Simulation summary

r2SCAN+D3(BJ)-ATM gives Hf3TiPd12 (P-3m1) a formation enthalpy of -0.83 eV per atom. DFT (r2SCAN) gives SnCdSe2 (P3m1) (using the PbCdSe2 cell parameters) a directional harmonic mean hole mass ⟨1/m_h*⟩⁻¹ of 0.920 m0.